r²SCAN+rVV10//rev-vdW-DF2 predicts that the reaction Mo(OH)* + H* → Mo* + H2O* on Mo(110) (remark: the same calculation in rev-vdW-DF2 missed its lab check; the saddle is only one stage's, and another may be higher; DFT didn't follow the whole path) has an activation barrier from reactants adsorbed at infinite separation of 1.52 eV.

rev-vdW-DF2 gives the reaction Ru(cymene)* + O* → Ru* + cyclo[C(CH(CH3)2)CHCHC(CH3)(O)CHCH]* on Ru(10-11) (cymene: p-cymene) (remark: this method missed its lab check; the saddle is only one stage's, and another may be higher; DFT didn't follow the whole path) an activation barrier from reactants adsorbed at infinite separation of 2.40 eV.